Simulation summary

When a Cl atom (bonded to Cl, and to Zn of the surface) of intact adsorbed Cl2 on bare amorphous InGaZnO4 (coverage 0.86 per nm²) is calculated with PBEsol ΔSCF on r2SCAN+rVV10 geometries (remark: its lab check passed, but had no case like this; one small patch, and a learned potential made the glass; partly dissociated, with a bond stretched by over 18%; at best metastable, as a reacted form is lower), the core-level Cl 2p3/2 binding energy (from the vacuum level of the adsorbate-free surface, calibrated to one measured line) is 204.62 eV.